| crystal | symmetry | case | functional | result |
|---|---|---|---|---|
| rhombohedral GaO6Rh3 | R3 | - | r²SCAN | net magnetic moment 0.0 μB per atom |
| monoclinic As7CCu4FO31Sr8 | Pm | - | r2SCAN+U | density 4.25 g/cm³; energy above competing phases 24 meV/atom |
| BiHf7Si7O27(BO3)(O2) | Pm | - | r2SCAN+rVV10 | density 6.86 g/cm³; energy above competing phases 112 meV/atom; cohesive energy 6.93 eV/atom |
| trigonal BaCa3Li6N8P2 | P-3m1 | - | r²SCAN | electronic permittivity by r2SCAN 5.08 |
| hexagonal calcium zinc oxysulfide (CaZnOS) | P6_3mc | - | r²SCAN | formation energy -2.1 eV per atom |
| orthorhombic O4SrTm2 | Cmcm | - | r²SCAN | hole self-trapping energy 0.64 eV; depth of the self-trapped hole's level 1.78 eV |
| tetragonal Ba4Hf3Nb4O15 | P4/mmm | - | r²SCAN | net magnetic moment 0.0 μB per atom |
| rhombohedral Bi2C3N6 | R-3c | (01-12) facet | r²SCAN | ionization potential 5.9 eV |
| orthorhombic Hf2Re6Y | Cmcm | (010) facet | r²SCAN | surface energy 2.2 J/m² |
| cubic GaIn3O6 | Ia-3 | - | DD-RSH-CAM with spin-orbit coupling | calculated excess of the least direct gap over the band gap by DD-RSH-CAM 0.08 eV |
| tetragonal AlIr2SbTa2 | I-42d | - | GGA-PBEsol | bulk modulus 199 GPa |
| Yb6Nb13C18 | R-3 | - | r²SCAN | formation energy -0.6 eV per atom |
| tetragonal CoLa2O4 | I4/mmm | - | HSE | calculated least direct gap 3.53 eV; density 6.56 g/cm³; energy above competing phases 43 meV/atom |
| MgHg2CdGe2Si2P8 | P-4 | - | r²SCAN | density 4.72 g/cm³; energy above competing phases 19 meV/atom; cohesive energy 3.20 eV/atom |
| trigonal C2Sn2Zr3 | P-3m1 | - | r²SCAN | density 7.09 g/cm³; cohesive energy 6.32 eV/atom; states at Fermi level 0.231 per eV per atom |
| MgZr4Al3C5Bi2 | P-6m2 | - | r²SCAN | formation energy -0.6 eV per atom |